DFT results

PBEsol on HSE06 geometries gives Si_Zr–O_i in monoclinic ZrO2 (charge +1, spin 1/2, about C1 symmetry) a sum of O atomic spin populations of 1.00 electrons, a sum of Si atomic spin populations of -0.01 electrons and a sum of Zr atomic spin populations of 0.00 electrons.
DFT-HSE06 predicts that V_O–V_Y in cubic Y2O3 (charge -2, spin 1/2, on the Y site with 6 O at a mean 2.28 Å, about C1 symmetry) has a sum of O atomic spin populations of 0.29 electrons and a sum of Y atomic spin populations of 0.71 electrons.